Simulation summary

Crystal	Space group	Case	Theory	Remark	Result
cubic diamond (C)	-	Li_C, charge -2, spin 1/2, about C3v symmetry	DD-PBE0 on HSE06 geometries	-	total net spin on carbon atoms 0.92 electrons; total net spin on lithium atoms 0.08 electrons
Pd2Al3	P-3m1	freestanding 0.74-nm-diameter nanowire oriented along the [10-10] direction, 20 atoms per repeat, as Al12Pd8	DFT-r2SCAN	partly reconstructed from the ideal cut; a lower structure may have been missed	electronic density of states at the Fermi energy, N(EF) 0.497 states/(eV atom)
4H-SiC	-	Sn_C, 4H polytype, hexagonal (h) C site, charge +1, 1 unpaired electron	r²SCAN + T-matrix	not checked against measurements; the defect's scattering is probably a little low; a charged defect's resonance can depend on the cell's size; leaves out scattering by the defect's spin or reorientation; rough, as its electronic state depends on the k-points	lowest-lying phonon scattering resonance frequency, phase-shift derived, sharp or broad 3.6 THz
hexagonal wurtzite Al0.67Sc0.33N(0001) slab between the Ti-terminated (111) surfaces of two TiN electrodes shorted together	-	8 cation planes thick, ordered alloy with zigzag chains of the rarer cation, rock-salt TiN strained to fit the film, abrupt single-domain model, polarized from bottom to top, with one added H atom in the layer of cation plane 4 from the bottom, one per 55 Å², neutral cell, planes counted from the interface that the polarization points away from	r²SCAN+rVV10	not checked against measurements; the electrode is strained by up to 5.6%	DOS(EF) of cation plane 1 0.050 per eV per cation; DOS(EF) of cation plane 2 0.012 per eV per cation; DOS(EF) of cation plane 3 0.0024 per eV per cation; DOS(EF) of cation plane 4 0.00050 per eV per cation; DOS(EF) of cation plane 5 0.00021 per eV per cation; DOS(EF) of cation plane 6 0.00086 per eV per cation
isolated Pt adatom on clean m-ZrO2(-111)	-	-	r²SCAN+rVV10	this method missed its lab check on barriers; the adatom is metastable, as it's lower once it enters or rearranges the surface; it may sink or react before it hops	lowest hopping diffusion barrier 1.020 eV
amorphous In-Ga-Zn oxide (In:Ga:Zn = 5:1:6)	-	O atom (bonded to 2 In and 1 Ga; to 2 In and 2 Ga without the defect; 3.04 Å from the defect) at interstitial H (charge +1; as a hydroxyl; nearest metals In at 2.6 Å, In at 2.7 Å, In at 2.7 Å, Zn at 2.9 Å and Ga at 2.9 Å)	HSE06 on r²SCAN geometries	such values missed their lab check; a learned potential made the glass; includes a lasting rearrangement of the glass	C_Q(¹⁷O) 3.86 MHz
reaction Ru(CH2CHCHCH2)(PhEt)* → Ru(CH2CHCHCH2)* + PhEt* on Ru(10-15) precovered with 1.2 PhEt per nm²	-	1.69 nm² cell, PhEt: ethylbenzene	rev-vdW-DF2	this method missed its lab check on clean surfaces' barriers; an adsorbate's ring lies on the surface, and has nearly left its metal; the barrier may be too high, as the path starts above the reactants' lowest state; the saddle has no imaginary mode on a rigid slab	energy barrier for the surface reaction from the adsorbed initial state 0.96 eV
alpha-Al2O3	-	Ag_Al, net spin 2 μB at charge 0 and 1 μB at charge -1	DFT-HSE06	-	mass-weighted structural difference ΔQ = (Σ mi ΔR_i²)^½ between charge states 0 and -1 1.79 amu^½ Å; largest atom displacement on changing charge state, 0/-1 0.15 Å
Mo2C	Pbcn	Cl_i, most stable site, Cl next to 6 Mo and 3 C, host C displaced off the lattice sites, Cl taken from HCl with release of H2	PBEsol on rescaled r²SCAN geometries	not checked against measurements; the lowest interstitial has a host atom off its site, which may take a high barrier to reach; in the undisturbed crystal it would dissolve less, bind to vacancies more strongly and perhaps move faster	energy of solution ΔE_sol (ZPE not included) 5.68 eV; solution energy E_sol with r²SCAN ZPE 5.69 eV
gaseous NHEt	-	name: ethylaminyl radical	binary-encounter-Bethe (BEB) theory on Hartree-Fock orbitals with an ωB97M-V threshold	not checked against measurements; its ionization threshold is unsure	12 eV total electron ionisation (EI) cross-section 0.130 Å²
clean Si0.5Ge0.5(100)-p(2×2) surface with buckled dimers	-	one impact of a neutral 50 eV Ar atom, incident along the normal, on a line that passes 0.68 Å from Ge 4.4 Å below the top and 1.25 Å from Si 5.8 Å below the top, slab at 0 K	r²SCAN molecular dynamics	one trajectory, not a mean	distance of closest approach between the projectile and any Ge atom 1.36 Å; distance of closest approach between the projectile and any Si atom 2.02 Å; highest recoil energy among the slab's silicon atoms 6.64 eV; highest recoil energy among the slab's germanium atoms 30.04 eV
baddeleyite-type HfO2	-	N_O-Zr_Hf complex, charge 0, spin 1/2, on the O site with 3 Hf at a mean 2.08 Å, about C1 symmetry, nucleus: O with 3 Hf at 2.14 to 2.26 Å and 1 Zr at 2.25 Å, 2.97 Å from the atom with the most spin	PBEsol on HSE06 geometries	this charge is never the stable one	isotropic part of the ¹⁷O hyperfine tensor -3.72 MHz; electron–nuclear dipolar coupling constant T for ¹⁷O (A∥ = A_iso + 2T) -2.74 MHz; ¹⁷O nuclear quadrupole coupling e²Qq/h -0.62 MHz; site spin magnetisation (Voronoi-cell integration) 0.018 electrons
near-interface N vacancy with incorporated H in the Si3N4/Si(001) stack	-	0.3 Å into the amorphous Si3N4 from interface 1	TASK	one site in one model; a metastable level in HSE06; the defect moves or rebonds away from this site; includes a wider rearrangement of the stack; its depth differs with its charge; the same calculation in HSE06 missed its lab check	thermodynamic charge-state transition energy (+1/0) from the top of the silicon valence band 0.42 eV
clean (110) facet of rutile-structured TiO2	-	reaction Ti* + 2 Zn(CH3)2(g) → [2 Zn in Ti's place]* + Ti(CH3)4(g) at a top Ti atom (originally bonded to 5 O), 1.15 nm² cell	ωB97M-V//r²SCAN+rVV10	not checked against measurements; sensitive to the slab's thickness	energy change of the conversion reaction 3.27 eV
iridium at the Σ5 (310)[001] symmetric tilt grain boundary in bcc molybdenum	-	one solute atom per 0.78 nm²	DFT-r2SCAN	not checked against measurements	surface segregation energy from a substitutional site in bulk Mo, solute at its most stable site on either fracture surface (negative if bound) -1.13 eV
a-GeO2	-	one He atom, at one cell's bottleneck, in a ring of 6 Ge and 6 O atoms, centred 2.1 Å from the nearest atom of the undisturbed glass, closest contact He to O 2.43 Å	rev-vdW-DF2 on r²SCAN+rVV10 geometries	not checked against measurements; a learned potential made the glass	activation energy of permeability (peak of the lowest-barrier path across the glass, gas-phase reference) 0.23 eV; percolation barrier for diffusion through the glass, measured from the deepest site 0.28 eV
beta-Ga2O3	C2/m	Cd_Ga, on the Ga site with 6 O neighbours at a mean 2.00 Å, net spin 2 μB at charge +1 and 1 μB at charge 0	HISS	from an extrapolated curve; such barriers missed their lab check, and real ones can be far lower	classical activation energy for electron capture at charge +1, from the CC diagram 1.29 eV
wurtzite ZnO	P63mc	N on O's site next to interstitial H, net spin 1 μB at charge +1 and 0 μB at charge 0, in a metastable form at charge 0	DD-r²SCAN + one-dimensional multiphonon theory with HSE06 coupling	the carrier changes its orbital on the way; one vibration describes it poorly; from an extrapolated curve; near or past the s-wave limit, so it only shows fast capture; such values missed their lab check badly, and real capture can be far faster	direct non-radiative multiphonon capture cross-section for holes at 300 K, defect initially in charge state 0 8.2e-14 cm²
the aqueous cleavage of the Si-O bond of SiF3-OSiH3 (a cluster model of SiO2) by H3PO4 with H3O⁺	-	3 further explicit waters, etchant at 1 mol/L, its parts already together, associative path	PBE0-D3(BJ)/SMD//B3LYP-D4	this method missed its lab check	G_rel of the reactant complex (RC) at 25 °C, with the infinitely separated reactants set to zero 35.0 kJ mol⁻¹; G(TS1) − G(separated reactants) for Si–O formation at 25 °C 45.7 kJ mol⁻¹; G(first intermediate, adduct) − G(separated reactants) at 25 °C 26.1 kJ mol⁻¹; G_rel of the 2nd TS (H transfer, 25 °C, reference: reactants at infinite separation) 42.6 kJ mol⁻¹; G_rel of intermediate 2 (adduct, 25 °C, reference: reactants at infinite separation) 41.8 kJ mol⁻¹; relative Gibbs energy of the post-reaction complex (25 °C, separated reactants as zero) 37.3 kJ mol⁻¹
amorphous Nb2O5	-	one H2O molecule, at one cell's bottleneck, in a ring of 8 Nb and 8 O atoms, centred 2.13 Å from the nearest atom of the undisturbed glass, closest contact H to O 1.68 Å	r²SCAN on r²SCAN+rVV10 geometries	not checked against measurements; a learned potential made the glass; for the intact gas, which may also react with the glass; the energy may include a settling of the glass; a lower path may be missing	activation energy of permeability (peak of the lowest-barrier path across the glass, gas-phase reference) 0.30 eV; percolation barrier for diffusion through the glass, measured from the deepest site 1.55 eV
hafnon (HfSiO4)	-	Fe_Hf, charge 0, spin 3, about C1 symmetry, nucleus: Si with 4 O at 1.59 to 1.67 Å, 3.28 Å from the atom with the most spin	PBEsol on HSE06 geometries	the ground state is unsure; not a gapped ground state in this method	site spin magnetisation (Voronoi-cell integration) -0.005 electrons
clean Y2O3(111) slab with the bixbyite structure	-	reaction Y(CF3COO)3* + 3 H* (on O) → Y vacancy holding 3 H + Y(CF3COO)3(g) at a top Y atom (originally bonded to 5 O), 1.94 nm² cell	ωB97M-V//r²SCAN+rVV10	not checked against measurements; a state may be metastable	energy change on desorption of the etch product 6.79 eV
Si–Si oxidation by HO2⁻(aq) in silicon modeled as the Si(OH)3-SiH2F cluster	-	3 further explicit waters, etchant at 1 mol/L, multistep oxidation	ωB97M-V/SMD//B3LYP-D4	this method missed its lab check	G_rel of the reactant complex (RC) at 25 °C, with the infinitely separated reactants set to zero -16.3 kJ mol⁻¹; G(TS1) − G(separated reactants) for Si–O bond formation with H transfer at 25 °C -7.8 kJ mol⁻¹; intermediate Gibbs free energy w.r.t. reactants at infinite separation (unbroken bond, 25 °C) -42.6 kJ mol⁻¹; G(TS2) − G(separated reactants) at 25 °C (TS2: Si–O formation, Si–Si and O–O cleavage, 3 H transfers) -9.1 kJ mol⁻¹; relative Gibbs energy of the post-reaction complex (25 °C, separated reactants as zero) -613.7 kJ mol⁻¹
Hf–O scission reaction between HF and a water-solvated hafnium silicate cluster (Hf(OH)3-OSi(OH)3)	-	3 further explicit waters, etchant at 1 mol/L, a path on which the metal first binds the new group	ωB97M-V/C-PCM//B3LYP-D4	this method missed its lab check; the metal has fewer neighbors than in many solids, so may react far more easily than its film; the metal may hold too few waters; ωB97M-V's barriers on metals are below measured ones; forms with a further bridge, which can be much lower, were left out	Δ‡G at 25 °C (greatest increase from the reactants or any preceding local minimum) 53.4 kJ mol⁻¹; common logarithm of the transition-state theory (TST) rate per bond per second in 1 molar etchant at 25 °C 3.4